Calculated properties

formula & space group & theory & remark & enthalpy of formation [eV atom⁻¹] \\
\hline
LaHfP2 & R-3m & DFT-LDA & doubtful: it includes the strain energy of another functional's geometry & -1.47 \\